Crystal; Case; Functional; Remark; Result
Rh(C2H5)F5 + H → RhF5 + C2H6 reaction with all species adsorbed on Rh(111); -; harmonic transition-state theory on RPBE//rev-vdW-DF2; only an estimate, as no saddle converged; "log10 of the forward reaction rate per site in s⁻¹ at unit coverages and 200 °C -4.0; log10 of the forward reaction rate per site in s⁻¹ at unit coverages and 300 °C -1.0; log10 of the forward reaction rate per site in s⁻¹ at unit coverages and 400 °C 1.2; log10 of the backward rate constant in site⁻¹ s⁻¹ at 300 °C and unit coverages -3.2"
reaction SiH3N(CH3)2* → N(CH3)2* + SiH3* on Si-terminated tetragonal MoSi2(112) precovered with 12.1 O per nm²; A = 1.24 nm²; harmonic transition-state theory on rev-vdW-DF2; "this method missed its lab check on clean surfaces' barriers; the surface itself rearranges; the layer has a lower arrangement that the search missed; may include a further rebuilding of the surface; may be too fast, as any rise to the separated fragments isn't counted"; "log10 kf(200 °C) in s⁻¹ -1.1; log10 kf(300 °C) in s⁻¹ 1.3; log10 kf(400 °C) in s⁻¹ 3.0"
decomposition of HfNI* to HfN* and I* on the Hf/N-terminated (100) surface of HfN; -; harmonic transition-state theory on optB88-vdW//rev-vdW-DF2; "the same calculation in rev-vdW-DF2 missed its lab check on barriers; the program warned about an electronic state; the saddle has no imaginary mode on a rigid slab; the saddle is mainly another motion than the bond's breaking"; "log10 kf(200 °C) in s⁻¹ 7.6; log10 kf(300 °C) in s⁻¹ 8.5; log10 kf(400 °C) in s⁻¹ 9.0; log10 of the backward rate constant in site⁻¹ s⁻¹ at 300 °C and unit coverages 10.9"
decomposition of adsorbed SiH(CH3)2 to adsorbed SiHCH3 and adsorbed CH3 on the Ir(111) surface; -; harmonic transition-state theory on optB88-vdW//rev-vdW-DF2; "the same calculation in rev-vdW-DF2 missed its lab check on barriers; the path may rise further; only an estimate, as no saddle converged; a reactant or product has no intact minimum; further bonds break past the saddle"; "log10 kf(200 °C) in s⁻¹ 10.8; log10 kf(300 °C) in s⁻¹ 11.0; log10 kf(400 °C) in s⁻¹ 11.1"
reaction Ru(CH3C(O)CHC(CH2)O)(acac)2* → Ru(acac)2* + CH3C(O)CHC(CH2)O* on Ru(10-15); acac: acetylacetonate; harmonic transition-state theory on optB88-vdW//rev-vdW-DF2; the same calculation in rev-vdW-DF2 missed its lab check on barriers; "log10 kf(200 °C) in s⁻¹ 7.2; log10 kf(300 °C) in s⁻¹ 8.4; log10 kf(400 °C) in s⁻¹ 9.3; log10 of the backward rate constant in site⁻¹ s⁻¹ at 300 °C and unit coverages -1.3"
bond scission of adsorbed Zn(C2H5)2F that gives Zn(C2H5)2* and F* on molybdenum (110); -; harmonic transition-state theory on rev-vdW-DF2; "this method missed its lab check on barriers; a bond is so stretched that an adsorbate may be little more than its pieces; the path may not begin at the reactant's pose; no saddle was found on the path"; "log10 kf(200 °C) in s⁻¹ 12.9; log10 kf(300 °C) in s⁻¹ 13.0; log10 kf(400 °C) in s⁻¹ 13.1"
SiClOCH3_ads → SiOCH3_ads + Cl_ads on silicon-terminated NbSi2(10-12); -; harmonic transition-state theory on RPBE//rev-vdW-DF2; -; "log10 kf(200 °C) in s⁻¹ 9.0; log10 kf(300 °C) in s⁻¹ 9.8; log10 kf(400 °C) in s⁻¹ 10.3; log10 of the backward rate constant in site⁻¹ s⁻¹ at 300 °C and unit coverages 2.7"
surface reaction CH3OH* → CH2OH* + H* on the Si-terminated PtSi(011) surface (axes b < a < c); -; harmonic transition-state theory on rev-vdW-DF2; this method missed its lab check on barriers; "log10 kf(200 °C) in s⁻¹ -0.7; log10 kf(300 °C) in s⁻¹ 1.8; log10 kf(400 °C) in s⁻¹ 3.5; log10 of the backward rate constant in site⁻¹ s⁻¹ at 300 °C and unit coverages -3.2; log10 of the probability of reaction per surface impingement from the gas at 300 °C -8.0"